Computed values

compound & space group & case & method & remark & highest optical phonon frequency at Γ [cm^-1] \\
\hline
HfAl$_{5}$ & Cmmm & - & DFT-r2SCAN & without LO-TO splitting & 330 \\
hcp ruthenium metal & - & +3% uniaxial strain along [11-20] & EAM (force field) & without LO-TO splitting & 339 \\